Fe₇Ge₄ (P-6m2)
functional: DFT-PBE
heat of formation: -0.05 eV/atom

Bi₂Sn₆AuAg (C2)
functional: MACE-MPA-0 (machine-learned potential)
heat of formation: -0.01 eV/atom

AlGa₃P₂Sb₂ (Fmm2)
functional: PET-OMat-S (machine-learned potential)
heat of formation: -0.24 eV/atom

Ta₂O₅ (I4/mmm)
functional: DFT (r2SCAN)
heat of formation: -2.91 eV/atom
experiment: Ta2O5 (phase not stated): formation enthalpy -488.8 kcal/mol (298 K, combustion calorimetry)

MoAs (P6₃/mmc)
functional: rev-vdW-DF2
remark: doubtful: it includes the strain energy of another functional's geometry
heat of formation: -0.18 eV/atom

PtCrTe₄ (P2/m)
functional: rev-vdW-DF2
heat of formation: -0.24 eV/atom

WGeSi (Amm2)
functional: DFT (r2SCAN)
heat of formation: -0.06 eV/atom

W₂Se₃S (Cm)
functional: DFT (r2SCAN)
remark: doubtful: it includes the strain energy of another functional's geometry
heat of formation: -0.68 eV/atom

MgPb₂Br₆ (P-3m1)
functional: DFT-PBE
heat of formation: -1.07 eV/atom

Al₂InYO₆ (Cm)
functional: DFT (r2SCAN)
remark: doubtful: it includes the strain energy of another functional's geometry
heat of formation: -3.07 eV/atom

MgSc2PbO6 (Imm2)
functional: DFT-PBE
remark: doubtful: it includes the strain energy of another functional's geometry
heat of formation: -2.41 eV/atom

Ge₂SeTe (Pmn2₁)
functional: DFT (r2SCAN)
remark: doubtful: it includes the strain energy of another functional's geometry
heat of formation: -0.09 eV/atom

Ga₂CuInO₄ (P-6m2)
functional: DFT (LDA)
heat of formation: -1.61 eV/atom

Sn₂Si₃GeP₈ (Pm)
functional: DFT (r2SCAN)
heat of formation: 0.10 eV/atom

SrH4As2O8 (P-1)
functional: SevenNet-0 (machine-learned potential)
heat of formation: -1.50 eV/atom

PbRuO3Se (Amm2)
functional: DFT-PBE
remark: doubtful: it includes the strain energy of another functional's geometry
heat of formation: -0.58 eV/atom

HfZn₂GeO₆ (R3)
functional: WC
heat of formation: -2.16 eV/atom

PbSi3C3Sn (Cm)
functional: DFT-PBEsol
heat of formation: 0.57 eV/atom

zinc blende SiGe (F-43m)
functional: DFT-PBE
heat of formation: 0.03 eV/atom

Pb4STe3 (Pm)
functional: DFT-PBEsol
heat of formation: -0.39 eV/atom

Fe₃TeO₆ (R3)
functional: DFT-PBEsol
heat of formation: -1.08 eV/atom

TaScO₄ (C2/c)
functional: DFT (r2SCAN)
heat of formation: -3.46 eV/atom

TaZrCl₆ (Fm-3m)
functional: SevenNet-0 (machine-learned potential)
heat of formation: -1.17 eV/atom

CrCuF₅ (Pnma)
functional: PBE+U
heat of formation: -2.47 eV/atom

ZrTaSi₂ (R-3m)
functional: MACE-MPA-0 (machine-learned potential)
heat of formation: -0.44 eV/atom

GeSi₅ (I-4m2)
functional: WC
heat of formation: 0.01 eV/atom

RuWHf₂N₄ (Pmmm)
functional: DFT (LDA)
remark: doubtful: it includes the strain energy of another functional's geometry
heat of formation: -1.02 eV/atom

Hf3WC4 (R-3m)
functional: SevenNet-0 (machine-learned potential)
heat of formation: -0.76 eV/atom

SnIn₆AlZr₁₀ (P-31m)
functional: vdW-DF-cx
heat of formation: -0.36 eV/atom

SnZnCu₂S₃Se (C2)
functional: DFT-PBEsol
heat of formation: -0.45 eV/atom

IrGa₂ (P4/mmm)
functional: DFT-PBE
heat of formation: -0.29 eV/atom

Ba2Sn3 (Immm)
functional: DFT-PBEsol
heat of formation: -0.62 eV/atom